Calculated properties

Si3N4, (0001) film, about 7 Å thick, with Sb for the outermost N
functional: HSE06@PBE
ionisation energy: 5.71 eV